DFT results

r2SCAN+D3(BJ) run on triclinic C6H6N2O2Se (P-1) finished: ρ = 2.005 g cm⁻³, avg. NN distance rNN = 1.172 angstrom, a = 4.883 angstrom, b = 5.790 angstrom, c-axis length = 12.86 angstrom, mean bond length between the Se site and its 2 nearest neighbours = 1.858 angstrom
DFT (r2SCAN) run on In8N3As4Bi (P3m1) finished: ρ = 6.280 g cm⁻³, avg. NN distance rNN = 2.393 angstrom, a = 4.050 angstrom, c-axis length = 27.35 angstrom, mean bond length between the Bi site and its 4 nearest neighbours = 2.872 angstrom
DFT-PBEsol run on monoclinic TlInSn2Bi2 (Pc) finished: ρ = 9.519 g cm⁻³, avg. NN distance rNN = 3.325 angstrom
DFT (r2SCAN) run on rhombohedral CaPbF6 (calcium hexafluoroplumbate(IV)) (R-3) finished: ρ = 6.001 g cm⁻³, avg. NN distance rNN = 2.149 angstrom, a = 6.939 angstrom, c-axis length = 7.193 angstrom, mean bond length between the Ca site and its 12 nearest neighbours = 2.639 angstrom